## ferroelectric LiO3Ta, substitutional Gd on the Ta site
DFT (r2SCAN) results
unpaired electrons outside 4f shells (charge +2): 0.0
unpaired electrons outside 4f shells (charge -1): 1
unpaired electrons outside 4f shells (charge -2): 0.0